TaNb$_3$As$_4$O$_4$ (Cm)
functional: GGA-PBEsol
remark: without LO-TO splitting
highest zone-center phonon frequency: 777 cm⁻¹